Computed values

crystal, space group, system, method, result
fluorite-type CoSi2, Fm-3m, "+1.6% biaxial strain in the (001) plane, other dimensions held", GFN1-xTB (tight binding), "strain energy 7.762 meV per atom; average in-plane normal stress (+ tensile, − compressive) 5.295 GPa"
BaGd2Te4, Pnma, -, PBE+U, ΔHf -1.8 eV atom⁻¹